Formula & Space group & System & Method & Remark & Result \\
\hline
Ta5Mo2 & I4/mmm & - & EAM (force field) & - & lowest optical-branch frequency at the BZ center (negative for an imaginary mode) 68.18 cm-1 \\
Hf2PtSe4Te2 & Cm & 2D sheet, 1 ML & DFT-LDA & doubtful: it includes the strain energy of another functional's geometry & enthalpy of formation -0.8 eV atom⁻¹ \\
SrPtSb & P-6m2 & - & optPBE-vdW & doubtful & mean density of states in a window of roughly ±0.4 eV centred on E_F 0.496 states/eV per atom \\
Y3Sc7 & C2/m & (110) face, 9.0 Å thick layer & DFT-LDA & doubtful: it includes the strain energy of another functional's geometry & surface energy 1.3 J/m^2 \\
Mn3Si & Fm-3m & Zn substituting for Si, 1 in 8 & GGA-PBEsol & doubtful & mean density of states in a window of roughly ±0.4 eV centred on E_F 0.963 states/eV per atom; DOS spin polarization near E_F 69.61 %; net spin magnetic moment per cell 6.455 Bohr magnetons; maximum site-projected spin moment 2.270 Bohr magnetons \\
Pt2PdGe4 & R-3m & (11-20) surface, 9.9 Å film & DFT-LDA & doubtful: it includes the strain energy of another functional's geometry & surface energy 1.2 J/m^2 \\
Hf2Ta3VC6 & C2/m & (100) surface, 4.7 Å film & PET-OMat-S (machine-learned potential) & - & surface energy 3.2 J/m^2 \\
CaSnO3 & R-3 & Ag on the Ca site, substitution level 1/8 & AM05 & - & net spin magnetic moment per cell 0.998 Bohr magnetons; maximum site-projected spin moment 0.369 Bohr magnetons \\